Computed values

With r2SCAN+rVV10, we obtain for a (110)-oriented surface of B1 CaTe (terminated by a half layer of CaTe over CaTe) an E_surf of 0.7 J/m^2. With r2SCAN+U, we obtain for a (001)-oriented surface of Sc₂V₄O₉ in P2/c, no. 13 (terminated by V over 3 O and Sc) an E_surf of 1.6 J/m^2. With r2SCAN+U, we obtain for a (001)-oriented surface of FeTa₂O₆ in P4₂/mnm, no. 136 (terminated by a half layer of FeO₂ over Ta) an E_surf of 1.3 J/m^2. With r²SCAN, we obtain for a (011)-oriented surface of Mg₂Cu in Fddd, no. 70 (terminated by Mg over Cu) an E_surf of 1.0 J/m^2. With r²SCAN, we obtain for the (10-10) surface of Fe2Si in P-3m1 (ending in FeSi over 2 Fe) an E_surf of 2.2 J/m^2. With r²SCAN, we obtain for a (001)-oriented surface of SrRu₂Ge₂ in I4/mmm, no. 139 (terminated by a half layer of Sr over Ge) an E_surf of 1.0 J/m^2. Calculations on a (101)-oriented surface of LaPdGa in Pnma, no. 62 (terminated by La over Pd, La and Ga) with r²SCAN yield an E_surf of 0.9 J/m^2. With r²SCAN, we obtain for the (010) surface of Cs2NaCo(CN)6 in P21/c (ending in N over N, C and C) an E_surf of 0.3 J/m^2. Calculations on the (11-20) surface of Rh3Se8 in R-3 (ending in half a plane of RhSe2 over Se) with r²SCAN yield an E_surf of 0.8 J/m^2. Calculations on a (010)-oriented surface of NbCo₂B in P2₁/c, no. 14 (terminated by 2 Co over NbB) with r²SCAN yield an E_surf of 3.2 J/m^2. Calculations on a (110)-oriented surface of BaTe₂O₆ in Cmcm, no. 63 (terminated by O (out of BaO) over Te, 2 O, Ba (out of BaO) and 2 O) with r²SCAN yield an E_surf of 0.6 J/m^2. With r²SCAN, we obtain for the (011) surface of Ba4MgSi2N6 in Fddd (ending in Ba over Ba and N) an E_surf of 0.6 J/m^2. Calculations on a (110)-oriented surface of Ca₂Pt₂Ga in C2/c, no. 15 (terminated by Ca over Pt) with r²SCAN yield an E_surf of 1.1 J/m^2. Calculations on the (100) surface of rock-salt YS in Fm-3m (ending in YS over YS) with r²SCAN yield an E_surf of 0.7 J/m^2. With r²SCAN, we obtain for a (103)-oriented surface of ThCr₂Ge₂ in I4/mmm, no. 139 (terminated by Cr over Ge) an E_surf of 1.3 J/m^2. With r²SCAN, we obtain for a (112̄0)-oriented surface of Al₂WO₆ in P3̄1m, no. 162 (terminated by 3 O over Al₂W) an E_surf of 1.5 J/m^2. Calculations on a (101)-oriented surface of BaPd₂Sb₂ in I4/mmm, no. 139 (terminated by Sb over Pd) with r2SCAN+rVV10 yield an E_surf of 0.9 J/m^2. Calculations on a (011̄2)-oriented surface of NiCu in R3̄m, no. 166 (terminated by NiCu over NiCu) with r²SCAN yield an E_surf of 2.2 J/m^2. Calculations on the (001) surface of Li3RhH6 in Pnma (ending in H over Li, 2 H and Rh) with r²SCAN yield an E_surf of 0.5 J/m^2. With r²SCAN, we obtain for a (010)-oriented surface of double perovskite Sr₂InIrO₆ (terminated by O over O and SrO) an E_surf of 1.4 J/m^2. Calculations on a (101)-oriented surface of Hf₂Ge in I4/mcm, no. 140 (terminated by Hf over Ge) with r²SCAN yield an E_surf of 2.1 J/m^2. With r2SCAN+rVV10, we obtain for a (201̄)-oriented surface of SrLaO in C2/m, no. 12 (terminated by O over SrLa) an E_surf of 0.6 J/m^2. With r²SCAN, we obtain for the (10-1) surface of Sr2CaWO6 in P21/c (ending in O over O) an E_surf of 1.2 J/m^2. With r²SCAN, we obtain for the (101) surface of YPd2Ge2 in I4/mmm (ending in half a plane of Y over Pd) an E_surf of 1.3 J/m^2. With r²SCAN, we obtain for the (001) surface of LaZnB5O10 in P21/c (ending in BO (out of BO2) over O (out of BO2) and B) an E_surf of 0.9 J/m^2. With r²SCAN, we obtain for a (101̄0)-oriented surface of FeNi₃ in P6₃/mmc, no. 194 (terminated by FeNi over 2 Ni) an E_surf of 2.3 J/m^2. Calculations on a (0001)-oriented surface of Zn₂P₂Se₆ in R3̄, no. 148 (terminated by 3 Se over P) with r2SCAN+rVV10 yield an E_surf of 0.1 J/m^2. With r²SCAN, we obtain for the (011) surface of YAgSe2 in P212121 (ending in Ag over Se) an E_surf of 0.5 J/m^2. With r2SCAN+rVV10, we obtain for a (111)-oriented surface of SrYScTe₄ in P2/m, no. 10 (terminated by Te over SrYScTe₂) an E_surf of 0.4 J/m^2. With r2SCAN+U, we obtain for the (11-20) surface of BaMn2F6 in P-31m (ending in 2 F over F) an E_surf of 0.5 J/m^2. With r²SCAN, we obtain for a (100)-oriented surface of La₃InO₆ in Cmc2₁, no. 36 (terminated by a half layer of O over La, a half layer of O and LaInO₂) an E_surf of 1.0 J/m^2. With r²SCAN, we obtain for the (101) surface of YSbF8 in P21/m (ending in 2 F over 2 F and F) an E_surf of 0.2 J/m^2.